{"compound": "HfZrPd2Cu2In2", "space_group": "P-4m2, #115", "method": "r²SCAN", "DOS near E_F (about ±0.4 eV) [states/eV per atom]": 0.393, "alloy formation enthalpy from the F-43m parent compounds ZrPdCuIn and HfPdCuIn [meV atom⁻¹]": -1.033}
{"compound": "Hf4Zr3C2N5", "space_group": "P1, #1", "system": "neutral Hf-site vacancy (VHf) (site 1 of 4), calculated in a cell of 42 atoms", "method": "HSE", "DOS near E_F (about ±0.4 eV) [states/eV per atom]": 0.181}
{"compound": "L12 PdCu3", "space_group": "Pm-3m", "system": "Ge substituting for Cu, 1 in 24", "method": "HSE", "DOS near E_F (about ±0.4 eV) [states/eV per atom]": 0.195}
{"compound": "Sc5Pd2Au intermetallic", "space_group": "I4/mcm, #140", "system": "Zr substitutional on Sc (ZrSc) (12-fold site), 1 in every 20 substituted", "method": "r2SCAN+SOC", "DOS near E_F (about ±0.4 eV) [states/eV per atom]": 1.037}
{"compound": "Nb4GeSe8", "space_group": "P-1", "system": "neutral Ge-on-Nb antisite (site 1 of 2), 26-atom cell", "method": "HSE", "DOS near E_F (about ±0.4 eV) [states/eV per atom]": 0.290}
{"compound": "scandium nickel silicide (Sc2Ni3Si)", "space_group": "P6_3/mmc, #194", "system": "neutral Sc-site vacancy (VSc), calculated in a cell of 36 atoms", "method": "GGA-PBEsol", "DOS near E_F (about ±0.4 eV) [states/eV per atom]": 0.607}
{"compound": "Sc4AsBi3", "space_group": "Cmmm, #65", "method": "GGA-PBEsol", "DOS near E_F (about ±0.4 eV) [states/eV per atom]": 0.259}
{"compound": "V6WMo intermetallic", "space_group": "Amm2, #38", "system": "neutral interstitial H (H_i), calculated in a cell of 32 atoms", "method": "GGA-PBEsol", "DOS near E_F (about ±0.4 eV) [states/eV per atom]": 1.174}